{"formula": "S3 Sn2 Te3 Zr1", "sg": "P3m1", "case": "under uniaxial strain of +1.6% in the [11-20] direction", "xc": "HSE06", "theoretical E_gap [eV]": 0.00}
{"formula": "Cr1 Ni6 Sn1", "sg": "P4/mmm", "xc": "LDA", "magnetization M [μ_B/atom]": 0.22}